## KLaHf2O6 (P4/mmm)
r2SCAN+D3(BJ)-ATM results
lowest ω_opt(Γ) (< 0 if imaginary): -49.37 cm⁻¹